Calculated properties

r2SCAN predicts that Sr3Fe on top of a-ZrO2 (remark: a learned potential made the glass) has a Φm,vac (separated metal slab) of 2.69 eV.
r²SCAN+rVV10 predicts that Im-3m Nb(100) on P63/mmc InGaO3(10-12) has a shortest distance across the interface of 1.96 Å and an interfacial dipole of -2.11 eV.
r²SCAN+rVV10 gives an InSe(0001) [P-6m2]/tetragonal PdSe(100) junction a work of separation (WoS) of 0.321 J/m^2, a shortest distance across the interface of 2.71 Å and an interfacial dipole of -0.463 eV.
r²SCAN+rVV10 predicts that an orthorhombic SrNbO3(010)/cubic Au(100) junction has a work of separation (WoS) of 1.78 J/m^2, a shortest distance across the interface of 3.28 Å and a ΔΦ (SrNbO3 relative to Au) of -3.04 eV.
r²SCAN+rVV10 predicts that a cubic CoSi(100)/cubic Al(100) junction has a work of separation (WoS) of 2.68 J/m^2, a shortest distance across the interface of 2.33 Å and a ΔΦ (CoSi relative to Al) of 0.254 eV.
r²SCAN+rVV10 with HSE06 band edges gives P63/mmc Zr2InN(0001) on Pnnm InS(010) (remark: this method failed a lab check: a barrier's change between two metals on one substrate) an n-type barrier height of 0.780 eV and a p-type barrier height of 1.11 eV.
r²SCAN+rVV10 with HSE06 band edges gives a film of monoclinic InNbO4(010) on tetragonal CuInSe2(101), coincidence cell 2 a valence band offset ΔEv (positive if lower in CuInSe2) of -2.14 eV and a conduction band offset ΔEc (positive if lower in CuInSe2) of 1.99 eV.
r²SCAN+rVV10 predicts that a trigonal Ta2C(0001)/hexagonal Ti2AlN(0001) junction has a work of separation (WoS) of 6.13 J/m^2, a shortest distance across the interface of 2.97 Å and a ΔΦ (Ta2C relative to Ti2AlN) of 0.232 eV.
r²SCAN+rVV10 predicts that an orthorhombic ZrSi2(010)/cubic Nb3Ge(100) junction has a work of separation (WoS) of 4.34 J/m^2, a shortest distance across the interface of 2.55 Å and a ΔΦ (ZrSi2 relative to Nb3Ge) of 1.78 eV.
DD-r²SCANH predicts that LiN3 (C2/m, No. 12) has a smallest vertical gap relative to the band gap Eg, both from DD-r2SCANH of 0.52 eV.
r²SCAN+rVV10 predicts that a cubic ScSb(100)/cubic CrN(100) junction (remark: this method failed a lab check: work of separation) has a work of separation (WoS) of 1.47 J/m^2.
r²SCAN+rVV10 with HSE06 band edges gives rhombohedral Sb(0001) deposited on hexagonal MoS2(0001) (remark: this method failed a lab check: a barrier's change between two metals on one substrate) an n-type barrier height of 0.267 eV and a p-type barrier height of 1.18 eV.
r²SCAN+rVV10 gives an orthorhombic Mo2C(101)/tetragonal ZrO2(101) junction (remark: this method failed a lab check: work of separation) a work of separation (WoS) of 1.90 J/m^2.
r²SCAN+rVV10 predicts that Fm-3m LiBr(100) on Fd-3m Ge(100) has a work of separation (WoS) of 0.392 J/m^2, a shortest distance across the interface of 2.88 Å and an interfacial dipole of -0.622 eV.
r²SCAN+rVV10 gives monolayer Bi2Te3 on Mg(0001) a work per unit area to rigidly separate the interface of 0.633 J/m^2, an interfacial separation d_int of 2.62 Å, a contact work function of 3.86 eV and a VL shift on addition of the two-dimensional layer of 0.417 eV.
r²SCAN+rVV10 with HSE06 band edges predicts that a Ru(11-20) contact to monolayer MoSe2 (remark: this method failed a lab check: a barrier's change between two contacts, against spectra) has an n-type barrier height of 0.869 eV and a p-type barrier height of 0.936 eV.
r²SCAN+rVV10 gives a cubic Au(110)/rhombohedral KLaO2(0001) junction, coincidence cell 4 a shortest distance across the interface of 3.21 Å and an interfacial dipole of 3.21 eV.
r²SCAN+rVV10 with HSE06 band edges gives hexagonal Re(10-10) deposited on cubic BaS(100) (remark: this method failed a lab check: a barrier's change between two metals on one substrate) an n-type barrier height of 0.432 eV and a p-type barrier height of 2.63 eV.
r²SCAN+rVV10 predicts that a tetragonal Mo5Si3(100)/trigonal MgI2(0001) junction has a shortest distance across the interface of 2.84 Å and an interfacial dipole of 0.650 eV.
r²SCAN+rVV10 gives a rhombohedral Ga2O3(10-11)/cubic RuGe(100) junction a work of separation (WoS) of 1.46 J/m^2, a shortest distance across the interface of 1.88 Å and an interfacial dipole of 1.17 eV.
r2SCAN predicts that ScZrN2 (P4/mmm) has an incompressibility of 242 GPa.
r²SCAN+rVV10 predicts that Fddd Sc2Se3(001) on C2/c Y2SiO5(20-1) has a work of separation (WoS) of 1.05 J/m^2, a shortest distance across the interface of 1.97 Å and an interfacial dipole of 1.06 eV.
r²SCAN+rVV10 with HSE06 band edges gives a film of tetragonal ZnIn2Te4(100) on cubic AlSb(100) a valence band offset ΔEv (positive if lower in AlSb) of -0.0381 eV and a conduction band offset ΔEc (positive if lower in AlSb) of -0.146 eV.
r²SCAN+rVV10 predicts that the V(110)/rock salt-type HfN(110) interface has an interfacial cleavage energy of 4.58 J/m^2, a work of adhesion (lesser of the work of separation and twice the metal surface energy) of 4.58 J/m^2, a contact angle of 55.5 degrees and an equilibrium interface separation deq of 1.89 Å.
r²SCAN+rVV10 with HSE06 band edges gives cubic TiN(100) deposited on orthorhombic GaO2H(100) (remark: this method failed a lab check: a barrier's change between two metals on one substrate) an n-type barrier height of 0.209 eV and a p-type barrier height of 5.32 eV.
r²SCAN+rVV10 gives a tetragonal NdOBr(001)/cubic TaRuSb(100) junction a work of separation (WoS) of 0.481 J/m^2, a shortest distance across the interface of 2.65 Å and an interfacial dipole of -0.141 eV.
r²SCAN+rVV10 predicts that a tetragonal HfH2(101)/orthorhombic AlGaN2(100) [wurtzite (11-20)] junction has a shortest distance across the interface of 2.13 Å and an interfacial dipole of -0.592 eV.
r²SCAN with HSE06 band edges predicts that YGe on Si(001) has an n-type barrier height of 0.281 eV and a p-type barrier height of 0.838 eV.
r2SCAN predicts that Au3Ga on top of a-HfO2 (remark: a learned potential made the glass; this method failed a lab check: effective work function on HfO₂) has a Φm,eff of 4.17 eV.
HSE06 with spin–orbit coupling predicts that the junction between Al0.1875Ga0.8125As0.1875P0.8125 and GaAsP (25% P), pseudomorphic on AlP(110) has a conduction band offset ΔEc (positive if lower in Al0.1875Ga0.8125As0.1875P0.8125) of -0.0520 eV, a valence band offset ΔEv (positive if lower in GaAs0.75P0.25) of -0.549 eV, a calculated band gap Eg of Al0.1875Ga0.8125As0.1875P0.8125 of 2.10 eV and a calculated band gap Eg of GaAs0.75P0.25 of 1.50 eV.
r²SCAN+rVV10 with HSE06 band edges predicts that 1L-YOI/1L-BiOI has a conduction band offset ΔEc (positive if lower in BiOI) of 2.37 eV.
r²SCAN+rVV10 with HSE06 band edges gives a film of hexagonal BN(0001) on monoclinic CuNbO3(111) a valence band offset ΔEv (positive if lower in CuNbO3) of 0.0270 eV and a conduction band offset ΔEc (positive if lower in CuNbO3) of 3.30 eV.